HISS gives the (100) surface of Li2MnTeO6 (space group C2) (7.1 Å film) an E_vac − E_VBM of 8.98 eV.
GGA-PBEsol gives a neutral Cs vacancy (8-fold site) in Cs3CuF6 (space group P-1) (30-atom cell) a cell spin magnetic moment of 5 μB and a max. atomic spin moment m_s of 0.946 μB.
r²SCAN gives Au2Ag7Ga2 (space group C2/m) (remark: doubtful: it includes the strain energy of another functional's geometry) a heat of formation of -0.02 eV/atom.
r²SCAN predicts that intermetallic Y3FeAl3Sn2 (space group P-62m, #189) has a density of states within about 0.2 eV of the Fermi energy of 0.305 states/eV per atom.